Compound, Symmetry, Theory, Result, experiment
manganese iron oxide MnFeO₂, C2/m, r²SCAN+U, max. atomic moment 4.24 μB; μ_0M_s 0.00 T; min(E_non-FM) − EFM -59 meV per magnetic atom, -
SnPb₂GeTe₄, P4/mmm, r²SCAN+rVV10, net magnetic moment μ 0.00 μB/atom, -
KLiTe, P4/nmm, DFT-r2SCAN, shear modulus G 13 GPa; E-modulus 32 GPa, -
magnesium beryllium nitride MgBe₂N₂, P3̄m1, HSEsol, calculated band-gap energy 5.39 eV, -
BeCO3, Pma2, DFT-r2SCAN, crystallographic density Dx 2.25 g/cm3; energy above the lowest-energy combination of other phases 7 meV atom⁻¹; cohesion energy 6.04 eV atom⁻¹, -
HfTaFe₄ intermetallic, F4̄3m, DFT-r2SCAN, max. atomic moment 2.39 μB; μ_0M_s 1.04 T; abs((N_↑ − N_↓)/(N_↑ + N_↓)) at EF 2 %; min(E_non-FM) − EFM 87 meV per magnetic atom, -
nickel manganese fluoride NiMnF₄, Cmmm, r²SCAN+U, volume per atom 12.1 Å³ per atom, -
samarium lead carbide Sm₃PbC, Pm3̄m, DFT-PBEsol, "Eg (PBEsol, f bands excluded, Hubbard-I valence) 0.0 eV", -
barium indium niobate, Fm3̄m, the Bethe-Salpeter equation (on r²SCAN's bands), BSE binding energy of the lowest singlet exciton 1.058 eV; splitting between the lowest singlet and the lowest bright exciton 493 meV; energy of the first non-dark singlet exciton relative to the lowest singlet 493 meV; first bright exciton's total oscillator strength 2.83 per nm³; oscillator strength of the first bright exciton along its strongest polarization direction 2.8 per nm³; exciton singlet–triplet splitting 264.1 meV, -
palladium tin sulfide PdSnS, P2₁3, DFT-PBE, crystallographic density Dx 7.13 g/cm3; energy above the lowest-energy combination of other phases -20 meV atom⁻¹; cohesion energy 3.80 eV atom⁻¹, -
ScMo₂Al₄ intermetallic, I4/mmm, DFT-r2SCAN, volume per atom 16.5 Å³ per atom, -
magnesium zinc nitride Mg₂ZnN₂, I4/mmm, DFT-HSE06, calculated Eg^dir 3.27 eV, -
Ni₂HfGa intermetallic, Fm3̄m, DFT-PBE, shear modulus G 32.5 GPa; E-modulus 91 GPa, -
dysprosium triiodide, R3̄, rev-vdW-DF2, volume per atom 41.6 Å³ per atom, -
calcium scandium silicide CaSc₂Si₂, I4/mmm, DFT-r2SCAN, volume per atom 22.7 Å³ per atom, -
TlNi3AlO8, R-3m, DFT-r2SCAN, crystallographic density Dx 4.89 g/cm3; energy above the lowest-energy combination of other phases 29 meV atom⁻¹; cohesion energy 4.64 eV atom⁻¹, -
gadolinium gallium tungsten oxide GdGaWO₆, P2₁, DFT-r2SCAN, heat of formation -2.70 eV atom⁻¹, -
potassium aluminum sulfide KAlS₂, I4̄, r²SCAN+rVV10, crystallographic density Dx 2.22 g/cm3; cohesion energy 4.14 eV atom⁻¹, -
GaNaGeAs₂, P6₃mc, DFT-r2SCAN, volume per atom 23.1 Å³ per atom, -
europium gold chloride EuAuCl, Pnma, DFT-PBE, volume per atom 26.2 Å³ per atom, -
disilver telluride, P2₁2₁2₁, DFT-PBE, heat of formation -0.06 eV atom⁻¹, "Ag2Te (P21/c): formation enthalpy = -37.2 kJ/mol, or -0.129 eV/atom (298 K)"
lead gold sulfide PbAu₂S₂, I4₁/amd, DFT-HSE06, calculated Eg^dir 1.80 eV, -
strontium manganese nickel antimonide Sr₂Mn₂NiSb₄, P4mm, DFT-PBE, net magnetic moment μ 0.00 μB/atom, -
thiospinel magnesium thiochromite, -, DFT-r2SCAN, volume per atom 18.8 Å³ per atom, -